Simulation summary

According to PBE+D3(BJ), a V_As⁰ center in B3 aluminum arsenide (32-atom host supercell, As-rich regime) (remark: doubtful) has a formation energy of 4.2 eV. According to PBE+D3, a V_Ga⁰ center (site 5 of 6) in Ga₆PAs₃Sb₂ (space group Pmm2, orthorhombic) (pure-element reservoirs, 24-atom supercell) (remark: doubtful: it includes the strain energy of another functional's geometry) has a formation energy of 2.4 eV. At the MS2 level, a Li_Pd⁰ center in Li₂PdAl (space group F-43m, cubic) (pure-element reservoirs, 32-atom supercell) (remark: doubtful: it includes the strain energy of another functional's geometry) shows a formation energy of 1.6 eV. At the DFT (r2SCAN) level, a V_Si⁰ center in orthorhombic magnesium silicon nitride (pure-element reservoirs, 32-atom supercell) (remark: doubtful: it includes the strain energy of another functional's geometry) shows a formation energy of 11.6 eV. At the SevenNet-l3i5 (machine-learned potential) level, a V_O⁰ center (next to 3 Mg and 3 Zn) in Mg₃Zn₂O₅ (space group C2/m, monoclinic) (pure-element reservoirs, 30-atom supercell) shows a formation energy of 5.0 eV. At the DFT-PBEsol level, a Mo_Te⁰ center (next to 3 W) in WMoTe₄ (space group P-6m2, hexagonal) (pure-element reservoirs, 24-atom supercell) (remark: doubtful: it includes the strain energy of another functional's geometry) shows a formation energy of 4.2 eV. According to MACE-MPA-0 (machine-learned potential), a Liᵢ⁰ center in cubic strontium titanate (pure-element reservoirs, 40-atom supercell) has a formation energy of 0.6 eV. According to SevenNet-l3i5 (machine-learned potential), a V_C⁰ center (site 1 of 3) in 6H-silicon carbide (48-atom host supercell, Si-rich regime) has a formation energy of 2.4 eV. According to DFT-PBE, a Ge_Si⁰ center in Ge₂SiC (space group P-4m2, tetragonal) (pure-element reservoirs, 32-atom supercell) (remark: doubtful: it includes the strain energy of another functional's geometry) has a formation energy of 0.2 eV. According to PET-MAD-S 1.6 (machine-learned potential), a Hᵢ⁰ center in Nb₂W₂CN₃ (space group Pm, monoclinic) (pure-element reservoirs, 24-atom supercell) has a formation energy of 0.9 eV. According to r²SCAN+rVV10, a V_Sn⁰ center (site 5 of 5) in MgSn₅O₆ (space group Cm, monoclinic) (pure-element reservoirs, 36-atom supercell) (remark: doubtful: it includes the strain energy of another functional's geometry) has a formation energy of 2.5 eV. According to DFT-PBE, a Gaᵢ⁰ center in lithium thiogallate (space group R3m, rhombohedral) (pure-element reservoirs, 28-atom supercell) has a formation energy of 1.3 eV. At the DFT-PBEsol level, a V_Hf⁰ center in hafnium titanate (space group P2₁2₁2, orthorhombic) (pure-element reservoirs, 24-atom supercell) shows a formation energy of 17.0 eV. According to MACE-MPA-0 (machine-learned potential), a neutral Sb-on-Sn antisite in Ag4In2SnSb (space group Pmm2) (32-atom cell, from the pure elements) has a formation energy of 0.1 eV. According to SevenNet-0 (machine-learned potential), a neutral Fe-on-Co antisite in MnFeCo3Ni3 (space group R-3m) (32-atom cell, from the pure elements) has a formation energy of -0.1 eV. At the DFT-PBE level, a V_Se⁰ center in B1 magnesium selenide (54-atom host supercell, Se-rich regime) shows a formation energy of 3.8 eV.